Calculated properties

compound; space group; case; functional; remark; result
one Sr interstitial in carbon-doped oxide (SiCOH) with one in four bridges being CH2; -; E_F = (E_VBM + E_CBM)/2; DD-PBE0 on r2SCAN geometries; "not checked against measurements; the glass is a bond-switching model"; ground-state charge state 2 e
added Rb atom in a-SiCN:H (H content 39 at.%); -; E_F = (E_VBM + E_CBM)/2; HSE06 on r2SCAN geometries; "not checked against measurements; the glass is a bond-switching model"; ground-state charge state 1 e
an extra Cu atom in amorphous Si3N4; -; Fermi level at mid-gap; HSE06 on r2SCAN geometries; "not checked against measurements; a learned potential made the glass; the guest binds to a flaw of the glass in some cells"; ground-state charge state 1 e
Al atom dissolved interstitially in amorphous ZnSnO3; -; E_F = (E_VBM + E_CBM)/2; r2SCAN+rVV10 on r2SCAN geometries; "not checked against measurements; a learned potential made the glass"; ground-state charge state 3 e
interstitial Zn atom in fluorinated silicate glass (SiOF) containing 7% F; -; E_F = (E_VBM + E_CBM)/2; r2SCAN+rVV10 on r2SCAN geometries; "not checked against measurements; the glass is a bond-switching model; no lower charge was tried"; ground-state charge state 0.00 e
Cu atom dissolved interstitially in amorphous SiO2; -; E_F = (E_VBM + E_CBM)/2; r2SCAN+rVV10 on r2SCAN geometries; "not checked against measurements; a learned potential made the glass"; ground-state charge state 1 e
a-SiO2 with one OH per six Si and one extra Mg atom; -; E_F = (E_VBM + E_CBM)/2; DD-PBE0 on r2SCAN geometries; "not checked against measurements; the glass is a bond-switching model"; ground-state charge state 2 e
an extra Mo atom in phosphosilicate glass with one P to eight Si; -; Fermi level at mid-gap; DFT-r2SCAN; "not checked against measurements; the glass is a bond-switching model; no lower charge was tried"; ground-state charge state 0.00 e
extra Ru atom in porous organosilicate glass (SiCOH) with two methyl groups to three Si; -; E_F = (E_VBM + E_CBM)/2; HSE06 on r2SCAN geometries; "not checked against measurements; the glass is a bond-switching model"; ground-state charge state 0.00 e
an extra Cu atom in amorphous GeSe; -; Fermi level at mid-gap; PBEsol on r2SCAN geometries; "not checked against measurements; a learned potential made the glass; no lower charge was tried"; ground-state charge state 1 e
an extra Zn atom in amorphous Al2O3; -; Fermi level at mid-gap; r2SCAN+rVV10 on r2SCAN geometries; "not checked against measurements; a learned potential made the glass"; ground-state charge state 2 e
an extra Na atom in amorphous SiO2 of ordinary density, built by bond switching; -; Fermi level at mid-gap; r2SCAN+rVV10 on r2SCAN geometries; "not checked against measurements; the glass is a bond-switching model"; ground-state charge state 1 e
Na atom dissolved interstitially in amorphous La2O3; -; E_F = (E_VBM + E_CBM)/2; r2SCAN+rVV10 on r2SCAN geometries; "not checked against measurements; a learned potential made the glass"; ground-state charge state 1 e
Ru atom dissolved interstitially in amorphous La2Si2O7; -; E_F = (E_VBM + E_CBM)/2; PBEsol on r2SCAN geometries; "not checked against measurements; a learned potential made the glass"; ground-state charge state 2 e
one extra Mg atom in organosilicate glass (SiCOH) with a 1:1 methyl:Si ratio; -; E_F = (E_VBM + E_CBM)/2; HSE06 on r2SCAN geometries; "not checked against measurements; the glass is a bond-switching model"; ground-state charge state 2 e
Na atom dissolved interstitially in amorphous Zr2Al2O7; -; E_F = (E_VBM + E_CBM)/2; DD-PBE0 on r2SCAN geometries; "not checked against measurements; a learned potential made the glass"; ground-state charge state 1 e
Cu atom dissolved interstitially in amorphous La2Hf2O7; -; E_F = (E_VBM + E_CBM)/2; r2SCAN+rVV10 on r2SCAN geometries; "not checked against measurements; a learned potential made the glass"; ground-state charge state 1 e
Cu atom dissolved interstitially in amorphous Zr2Al2O7; -; E_F = (E_VBM + E_CBM)/2; r2SCAN+rVV10 on r2SCAN geometries; "not checked against measurements; a learned potential made the glass"; ground-state charge state 1 e
extra Li atom in organosilicate glass (SiCOH) with one methyl group to three Si; -; E_F = (E_VBM + E_CBM)/2; DD-PBE0 on r2SCAN geometries; "not checked against measurements; the glass is a bond-switching model"; ground-state charge state 1 e
an extra Mg atom in amorphous SiO2 of low density; -; Fermi level at mid-gap; HSE06 on r2SCAN geometries; "not checked against measurements; the glass is a bond-switching model"; ground-state charge state 2 e
one Tl interstitial in carbon-doped oxide (SiCOH) with one in four bridges being CH2; -; E_F = (E_VBM + E_CBM)/2; PBEsol on r2SCAN geometries; "not checked against measurements; the glass is a bond-switching model"; ground-state charge state 1 e
AlN; P63mc; In on Al's site at the threading mixed (a+c) dislocation, Burgers vector 1/3⟨11-23⟩, line along [0001], glide plane (1-100), lowest core structure found, one defect per 10.0 Å of line; HSE06 on r2SCAN geometries; not checked against measurements; "equilibrium charge state q at the dislocation core for E_F = E_VBM + E_g/2 0.00 e; equilibrium charge state q in the bulk for E_F = E_VBM + E_g/2 0.00 e; ε(0/-2) − E_VBM,bulk at the core 3.59 eV"
an extra Mg atom in amorphous Ta2O5; -; Fermi level at mid-gap; PBEsol on r2SCAN geometries; "not checked against measurements; a learned potential made the glass"; ground-state charge state 2 e
amorphous BN (sp²-bonded) containing one interstitial Ru atom; -; E_F = (E_VBM + E_CBM)/2; PBEsol on r2SCAN geometries; "not checked against measurements; the glass is a bond-switching model; this method may prefer other sites"; ground-state charge state 0.00 e
GaAs; F-43m; Be substituting for Ga at the Ga core of a 30° Shockley partial, Burgers vector 1/6⟨112⟩, line along ⟨110⟩, glide plane (111), core structure: glide set, with its core atoms paired along the line, one defect per 16.0 Å of line; HSE06 on r2SCAN geometries; not checked against measurements; "equilibrium charge state q at the dislocation core for E_F = E_VBM + E_g/2 1 e; equilibrium charge state q in the bulk for E_F = E_VBM + E_g/2 -1 e"
extra La atom in phosphosilicate glass with one P to eight Si; -; E_F = (E_VBM + E_CBM)/2; PBEsol on r2SCAN geometries; "not checked against measurements; the glass is a bond-switching model"; ground-state charge state 1 e
Cs atom dissolved interstitially in amorphous Al2O3; -; E_F = (E_VBM + E_CBM)/2; DFT-r2SCAN; "not checked against measurements; a learned potential made the glass"; ground-state charge state 1 e
extra In atom in low-density amorphous SiO2; -; E_F = (E_VBM + E_CBM)/2; DFT-r2SCAN; "not checked against measurements; the glass is a bond-switching model"; ground-state charge state 1 e
Ni atom dissolved interstitially in amorphous CaMgSi2O6; -; E_F = (E_VBM + E_CBM)/2; DD-PBE0 on r2SCAN geometries; "not checked against measurements; a learned potential made the glass"; ground-state charge state 2 e
interstitial Cs in a-SiN:H with 20 at.% H; -; E_F = (E_VBM + E_CBM)/2; DFT-r2SCAN; "not checked against measurements; the glass is a bond-switching model; the guest binds to a flaw of the glass in some cells"; ground-state charge state 1 e
an extra Al atom in amorphous TiSi2O6; -; Fermi level at mid-gap; r2SCAN+rVV10 on r2SCAN geometries; "not checked against measurements; a learned potential made the glass; the cell was lower at charge +2, which isn't counted"; ground-state charge state 3 e
extra In atom in amorphous hydrogenated SiC (SiC:H) containing 42% H; -; E_F = (E_VBM + E_CBM)/2; PBEsol on r2SCAN geometries; "not checked against measurements; the glass is a bond-switching model; no lower charge was tried"; ground-state charge state 1 e